## C$_{12}$H$_{4}$F$_{4}$At$_{2}$O$_{2}$ (space group P-1)
LDA results
theoretical E$_{gap}$: 0.70 eV

## NiPd$_{7}$B$_{4}$ (space group Cm), -2.4% uniaxial strain parallel to [001]
HSE06 results
theoretical E$_{gap}$: 0.00 eV